DFT results

- N on O's site in amorphous InGaZnO4, at an O site originally bonded to In at 2.06 Å, Zn at 2.16 Å, In at 2.21 Å, In at 2.24 Å: HISS (remark: a learned potential made the glass; not checked against measurements, and a related check on crystals missed; one site in one model; includes a lasting rearrangement of the glass) (+/−) charge transition level below the CBM 1.73 eV, (+/−) charge transition level above the VBM 1.72 eV
- Cl on O's site in amorphous In-Zn oxide (In:Zn = 1:2), at an O site originally bonded to Zn at 1.92 Å, Zn at 1.99 Å, Zn at 2.08 Å, In at 2.10 Å: DD-PBE0 (remark: a learned potential made the glass; not checked against measurements; one site in one model; the ion has left its site, so it's more like an interstitial near a neutral vacancy) (+/−) charge transition level below the CBM -1.23 eV
- hydrogen interstitial (H_i) in a-In-Ga-Zn-O with In:Ga:Zn = 1:3:2, mean over samples: DFT-r2SCAN (remark: a learned potential made the glass; not checked against measurements; the RPA puts such levels lower in energy) (+1/-1) transition level below the conduction band minimum (most stable site for each charge state, hydride only for charge -1) -0.80 eV
- V_O in a-In-Ga-Zn-O (In:Ga:Zn = 2:1:1), 171-atom sample no. 1: HISS (remark: a learned potential made the glass; not checked against measurements; corrected for the glass's own relaxation) E_C − ε(+2/0) with each charge state at its lowest-energy site 0.05 eV
- amorphous indium gallium oxide (1:2 In:Ga) with one O replaced by N, at an O site originally bonded to Ga at 1.88 Å, Ga at 1.91 Å, Ga at 1.95 Å: DD-PBE0 (remark: a learned potential made the glass; not checked against measurements, and a related check on crystals missed; one site in one model) (+/−) charge transition level below the CBM 1.55 eV, (+/−) charge transition level above the VBM 2.45 eV
- an adatom of Cr on free-standing monolayer h-BN: dielectric-dependent range-separated hybrid r²SCAN (remark: the conduction band edge is a weakly bound state; such values missed their lab check) (+/0) charge transition level below the CBM 4.84 eV
- V_O in a-In-Ga-Zn-O (In:Ga:Zn = 5:1:3), 168-atom sample no. 2: DD-PBE0 (remark: a learned potential made the glass; not checked against measurements) E_C − ε(+2/0) with each charge state at its lowest-energy site -0.13 eV
- interstitial H in non-crystalline In-Ga oxide of metal ratio In:Ga = 1:1, 180-atom sample no. 6: HISS (remark: a learned potential made the glass; not checked against measurements) (+1/-1) transition level below the conduction band minimum (most stable site for each charge state, hydride only for charge -1) -0.67 eV, E_C − ε(+1/-1) with each charge state at its lowest-energy site -0.46 eV
- hydrogen interstitial (H_i) in a-In-Ga-Zn-O with In:Ga:Zn = 1:1:4, 156-atom sample no. 4: DFT-HSE06 (remark: a learned potential made the glass; not checked against measurements; the RPA puts such levels lower in energy) (+1/-1) transition level below the conduction band minimum (most stable site for each charge state, hydride only for charge -1) -0.50 eV, E_C − ε(+1/-1) with each charge state at its lowest-energy site 0.00 eV
- V_O+H complex in a-GaZnO with Ga:Zn = 1:1, mean over sites: HSE06 (relaxed in HSE06) (remark: a learned potential made the glass; not checked against measurements; the RPA puts such levels lower in energy; some of its traps are shallow in r2SCAN, and may ionise in a larger cell) (+/−) charge transition level below the CBM -0.13 eV, depth of the ε(+1/-1) transition level below the CBM, after any downhill hop at each charge -0.18 eV